At the HISS level, rhombohedral HgZn₄SeTe₄ [R3m] shows a calculated band-gap energy of 1.11 eV.